Computed values

ScCu₂Si (Cmcm, #63), arsenic substituting for silicon (As_Si), 1/8 substitution by PBEsol → density of states within about 0.4 eV of the Fermi energy 0.398 states/eV per atom
Ta4VGe3 (I4/mcm), (100) surface, 10.0 Å film by r2SCAN+SOC → density of states within about 0.2 eV of the Fermi energy 0.656 states/eV per atom
Ta2WAlC2 (P3m1), Zr substituting for Ta (site 3 of 4), 1 in 16 by r²SCAN → a-axis length 3.083 Å, cell length c 19.01 Å, ⟨dNN⟩ (dopant site, 3-fold coordination) 2.257 Å, relative change in volume per atom 0.697 %
Ca₃SiO (Imma, #74), hafnium substituting for calcium (Hf_Ca) (10-fold site), 1/18 substitution by HSE06 (remark: doubtful: it includes the strain energy of another functional's geometry) → ΔE_sub 2.21 eV
W₂Mo₃AlN₆ (P3m1, #156), neutral tungsten monovacancy (V_W) (site 2 of 2), 48-atom simulation cell by LDA → density of states within about 0.4 eV of the Fermi energy 0.526 states/eV per atom
TiNbMoCo (Imm2, #44), (100) facet, slab thickness = 11.1 Å by r²SCAN → workfunction 4.01 eV
Pd₃AuSn₆ (R3̄m, #166), (112̄0) facet, slab thickness = 8.8 Å by rev-vdW-DF2 (remark: doubtful: it includes the strain energy of another functional's geometry) → E_surf 0.76 J m-2
CsInBr₃ (Fm3̄m, #225), (110) facet, slab thickness = 16.1 Å by r²SCAN → valence band maximum below the vacuum level 5.45 eV
Ti₂WCuAl₈ (Amm2, #38), iron substituting for aluminum (Fe_Al) (next to 8 Al, 1 Cu, 2 Ti and 1 W), 1/24 substitution by HSE06 → density of states within about 0.4 eV of the Fermi energy 0.274 states/eV per atom, spin polarization P close to the Fermi level -2.36 %, total spin moment ms of the cell 2.329 μB, highest spin moment of any atom 2.884 μB
Zr₄Co₇Ge₆ (Im3̄m, #229), neutral zirconium-on-cobalt antisite (Zr_Co) (6-fold site), 34-atom simulation cell by PBEsol → density of states within about 0.4 eV of the Fermi energy 0.578 states/eV per atom
MgCu8In3 (Cm), Cd substituting for In (next to 12 Cu, 1 In and 3 Mg), 1 in 9 by PBEsol → density of states within about 0.4 eV of the Fermi energy 0.363 states/eV per atom
In₅GaNAs₅ (P1, #1), aluminum substituting for indium (Al_In) (site 5 of 5), 1/10 substitution by r²SCAN → theoretical E_LUMO − E_HOMO 0.000 eV
Sc₅ZrAu₄ (P4/mmm, #123), (101) facet, slab thickness = 9.8 Å by r²SCAN → workfunction 3.74 eV
LaRu₂AlO₆ (Pmn2₁, #31), (110) facet, slab thickness = 8.9 Å by SG4 → valence band maximum below the vacuum level 3.82 eV
HfZr₂N (Immm, #71), (010) facet, slab thickness = 8.8 Å by r²SCAN → E_surf 1.81 J m-2
In₃S₄ (I4₁/amd, #141), zinc substituting for indium (Zn_In) (6-fold site), 1/12 substitution by HSE06 (remark: doubtful: it includes the strain energy of another functional's geometry) → ΔE_sub -0.92 eV
C54 RuAl₂, (001) facet, slab thickness = 4.4 Å by PBEsol → E_surf 2.03 J m-2
PtBiSe (P2₁3, #198), (001) facet, slab thickness = 12.9 Å by r2SCAN+SOC (remark: doubtful: it includes the strain energy of another functional's geometry) → E_surf 0.42 J m-2
CaLaY2In8 (R3m) by BLYP → density of states within about 0.4 eV of the Fermi energy 0.611 states/eV per atom
trirutile zinc tantalate by r²SCAN → a-axis length 4.739 Å, cell length c 9.189 Å
Hf₂TaMoSi₂ (Pmc2₁, #26), niobium substituting for tantalum (Nb_Ta), 1/4 substitution by r2SCAN+D3(BJ) → ΔE_sub -0.02 eV
MgNi2Sb (Fm-3m) by rVV10 (remark: doubtful: it includes the strain energy of another functional's geometry) → formation energy from the elements -0.16 eV/atom
BeCdHg2Te4 (I-4) by r²SCAN → reciprocal of the direction-averaged inverse hole effective mass 0.159 mₑ, Hill shear modulus 18.36 GPa, Young's modulus (Voigt–Reuss–Hill average) 48.41 GPa, mixing enthalpy with respect to I4̄2m BeCd₃Te₄ and I4̄2m BeHg₃Te₄ 1.125 meV per atom, νH 0.318, polycrystalline P-wave velocity 3.190 km s⁻¹
FeCoAl (P3m1, #156), neutral iron monovacancy (V_Fe) (14-fold site), 36-atom simulation cell by r²SCAN → density of states within about 0.4 eV of the Fermi energy 0.641 states/eV per atom, spin polarization P close to the Fermi level -42.20 %, total spin moment ms of the cell 38.25 μB, highest spin moment of any atom 2.875 μB
Ga7AlP2Sb6 (Cm), Ge substituting for Ga (site 4 of 7), 1 in 21 by PBEsol → ΔE_sub 1.06 eV
MnFe₅Co₂Ni₂ (P4mm, #99) by PET-OMat-S (machine-learned potential) → Hill shear modulus 68.32 GPa, Young's modulus (Voigt–Reuss–Hill average) 172.0 GPa, c11 272.3 GPa, c12 11.61 GPa, c13 86.45 GPa, c33 161.3 GPa
LaAu2ZnGa2 (P-3m1), (11-20) surface, 8.8 Å film by PBEsol → density of states within about 0.2 eV of the Fermi energy 0.665 states/eV per atom
Au₂InSn (Pmmn, #59) by r²SCAN → formation energy from the elements -0.22 eV/atom
MgZn₅O₆ (C2/m, #12), neutral magnesium-on-zinc antisite (Mg_Zn) (site 1 of 3), 36-atom simulation cell by r²SCAN → theoretical max. energy gap near EF 2.112 eV, theoretical E_LUMO − E_HOMO 2.112 eV
NaMn3O6 (C2/m), (010) surface, 16.9 Å film by HSE06 → net magnetization 0.90 μB per atom
RbNaMgO2, (001) film, about 9 Å thick (on the ordered crystal's own axes), with Tl for the outermost Rb by HSE06 → theoretical Eg (direct) 3.179 eV
LuSeO₃F (P2₁/m, #11) by HSE06 → minimum atomic pair distance r_min 1.660 Å